{"formula": "cubic HfO2", "sg": "No. 225", "xc": "QSGW", "least direct gap by QSGW [eV]": 6.81, "observed": "HfO2 (phase not stated): smallest direct gap 5.9 eV"}